{"formula": "P substituting for Al at the Σ5 (210)[001] symmetric tilt grain boundary in NiAl with the CsCl structure", "case": "replacing Al at the most compressed boundary site, coverage of one solute atom per 0.73 nm²", "xc": "r2SCAN", "remark": "not checked against measurements", "segregation energy E_seg (zero: solute substituting in bulk NiAl, negative: bound) [eV]": -0.39}